When the F–H complex (F_O–H_i) in hafnium oxide (HfO2) [#29] (net charge -1, electron spin 1/2, host O site with 3 bonds to Hf averaging 2.10 Å, symmetry close to C1) is calculated with PBEsol on HSE06 geometries (remark: this charge is never the stable one; the electron may be partly the host's own), the net unpaired spin on all fluorine atoms combined is 0.03 electrons, the net unpaired spin on all hydrogen atoms combined is 0.07 electrons, the net unpaired spin on all hafnium atoms combined is 0.58 electrons and the net unpaired spin on all oxygen atoms combined is 0.30 electrons.

When the F–F complex (F_O–F_O) in ordered Hf0.5Zr0.5O2 [#7] (polar o-phase, (001)-layered Hf/Zr superlattice, q = +1, spin-1/2, sites: O with 1 Hf + 2 Zr at 2.11 Å on average, and O with 2 Hf + 1 Zr at 2.11 Å on average, ~C1 local symmetry) is calculated with HSE06 hybrid DFT (remark: this charge is never the stable one), the net unpaired spin on all fluorine atoms combined is 0.04 electrons, the net unpaired spin on all hafnium atoms combined is 0.09 electrons, the net unpaired spin on all oxygen atoms combined is 0.26 electrons and the net unpaired spin on all zirconium atoms combined is 0.61 electrons.

We ran r2SCAN on HSE06 geometries on the F–F complex (F_O–F_O) in zirconium silicate (ZrSiO4) [#141] (spin-1/2 center with charge +1 and roughly C2 symmetry) (remark: this charge is never the stable one) and found that its net unpaired spin on all fluorine atoms combined is 0.07 electrons, its net unpaired spin on all oxygen atoms combined is 0.15 electrons, its net unpaired spin on all silicon atoms combined is 0.02 electrons and its net unpaired spin on all zirconium atoms combined is 0.76 electrons.

We ran r2SCAN on HSE06 geometries on F on O's site next to Zn on In's site in bixbyite In2O3 [Ia-3] (charge +1, spin 1/2, on the In site with 6 O at a mean 2.19 Å, about C1 symmetry) and found that its net unpaired spin on all fluorine atoms combined is 0.00 electrons, its net unpaired spin on all indium atoms combined is -0.02 electrons, its net unpaired spin on all oxygen atoms combined is 0.98 electrons and its net unpaired spin on all zinc atoms combined is 0.05 electrons.